Formula  System  Theory  Remark  Shortest I-Si distance (adsorbate I, surface Si) [angstrom]
extra I atom on NiSi(111) (Ni/Si termination) at a pre-existing I coverage of 5.2 nm⁻²  periodic surface cell of 1.16 square nanometres  rev-vdW-DF2  the layer rearranges into a higher form than its reference, and a lower one may exist  2.52